With HSE06 on r²SCAN geometries, we obtain for an O atom (bonded to 2 In and 1 Zn at 1.95 to 2.07 Å) in amorphous InGaZnO4 (cooled at 270 K/ps) (defect-free, quenched sample 3) (remark: such values missed their lab check; a learned potential made the glass) a ¹⁷O C_Q of -5.22 MHz.